crystal & system & functional & remark & result \\
\hline
free-standing (100) slab of polar orthorhombic (Pca21) ZrO$_2$ with 6 cation layers & 2 Ga_Zr (2nd cation layer) + 1 V_O per 1×2 cell, cell area 51 Å², clean slab, polar axis ∥ [001] & r2SCAN on r2SCAN+rVV10 geometries & not checked against measurements; includes the doped film's leaving its phase & Ga incorporation energy per Ga (β-Ga$_2$O$_3$ in, monoclinic ZrO$_2$ out) 0.381 eV per Ga; change in vacuum-level offset upon doping (face nearer the dopants minus far face) -0.02 eV \\
free-standing (100) slab of polar orthorhombic (Pca21) Hf$_{0.5}$Zr$_{0.5}$O$_2$ with 6 cation layers & polar axis ∥ c, Hf–Zr alternating planes, 1×2 cell, bare, 2 Ga on Hf and 1 V_O per 51 Å² cell, dopants at the outermost cation layer of the lower-vacuum-level face (as found before doping) & r2SCAN on r2SCAN+rVV10 geometries & not checked against measurements; the doped film is only metastable & Ga incorporation energy per Ga (β-Ga$_2$O$_3$ in, monoclinic HfO$_2$ out) -0.221 eV per Ga; vacuum-level shift on doping at the face where the level was initially higher minus that at the face where it was initially lower -0.25 eV \\